DFT results

Compound, Symmetry, Method, Result
AlPtCuRu, F-43m, PET-OMat-S (machine-learned potential), enthalpy of formation -0.2 eV atom⁻¹
CsPH, P1, HSE, volume per atom 33 Å³/atom